Simulation summary

MoW3N2 in Pmm2 | HSE06 | formation energy per atom -0.16 eV atom⁻¹
Al₃P₂As in P3m1, #156 | r2SCANh | computed Eg 2.18 eV
In₃CuP₂S₂ in P-4m2, #115 | PBEsol | formation energy per atom -0.35 eV atom⁻¹
L12 Pd₃Cr, uniaxially strained by -1% along [001] | r2SCAN+rVV10 | DOS within ~0.4 eV of EF 1.091 states/eV per atom | max. atomic spin moment ms 3.530 μ_B | E_strain 0.449 meV atom⁻¹ | longitudinal stress in uniaxial tension (+) or compression (−) -1.003 GPa
rubidium thallium oxide RbTlO in R3m, #160 | WC | computed lowest direct band-gap energy E_dir 1.490 eV
ordered Sr₀.₂₅Ca₀.₇₅S in P4/mmm, #123 | r2SCAN+D3(BJ) | static dielectric constant ε0 11.0
VCr3 in Fm-3m | vdW-DF-cx | DOS within ~0.2 eV of EF 0.535 states/eV per atom | Fermi velocity averaged over the Fermi surface 5.235 10⁵ m/s
MoPt in Pmma, -1.6% biaxial strain in the (010) plane | HSE06 (remark: without LO-TO splitting) | highest phonon wavenumber at q = 0 (without LO–TO splitting) 245 cm⁻¹
BaLaRh2Ge2 in P4mm | HSE06 (remark: doubtful: it relaxed to a cell whose proportions differ from the given one's by over 8%) | C33 16.45 GPa | C44 18.24 GPa | polycrystalline Poisson's ratio ν (Hill average) 0.183 | longitudinal wave speed cL in a polycrystal 3.121 km/s | vt (polycrystal) 1.944 km/s | Debye temperature ΘD from the average sound velocity 216.3 K
InGa7Sb8 in F-43m | B3LYP | computed Eg 0.75 eV
α-magnesium sesquicarbide, (001) in-plane biaxial strain of -1.2% | LDA | static dielectric constant ε0 10.3
CV₂ in P-3m1, #164, [0001]–[1-100] shear strain: +1.8% | MACE-MPA-0 (machine-learned potential) | E_strain 0.607 meV atom⁻¹ | shear stress τ 0.967 GPa